Computed values

We ran r2SCAN+rVV10 on Cs2GeBr6 (Fm-3m) and found that its formation energy from the elements is -1.31 eV/atom.